DFT results

According to r2SCAN+rVV10, the reaction InMe3 → InMe2* + Me* (dissociative adsorption) on bare GaN(10-10) (calculated in a cell of 0.99 square nanometers) has a length of the new In-N bond in the product of 2.15 Å and a length of the new C-Ga bond in the product of 1.98 Å.